Crystal & Symmetry & Case & Theory & Remark & Result \\
\hline
LaY3Se4 & Pm-3m & - & PBEsol & - & K$_0$ 84 GPa \\
tetragonal B$_2$PSb & P$\bar{4}$m2 & applied [110]–[001] shear of +1.12% & HSE06 & - & computed energy gap 1.22 eV \\
monoclinic Cs$_2$Al$_2$SeS$_3$ & Pm & - & r2SCAN & doubtful & harmonic mean of the directional hole effective masses 3.168 m₀ \\
monoclinic Tl$_2$Te & C2/m & with the lattice vectors of In$_2$Te & r2SCAN & without LO-TO splitting & highest Γ-point phonon frequency 113 cm^-1 \\